DFT results

The (010) surface plane of Sr2Bi2O2S3 in C2/m (t_film = 7.9 Å) was studied in HISS, where its conduction band minimum below the vacuum level equals 2.3 eV.

The (001) surface plane of SrP2 in P21/c (t_film = 5.9 Å) was studied in HSE, where its conduction band minimum below the vacuum level equals 3.0 eV.

A sheet of Ti2Pt3S5Se5 in Cm (1 layer) was studied in rVV10 (remark: doubtful), where its conduction band minimum below the vacuum level equals 5.2 eV.

Within DFT-LDA, a sheet of SrH2S2 in P-3m1 (1 layer) is found to have a conduction band minimum below the vacuum level of 1.7 eV.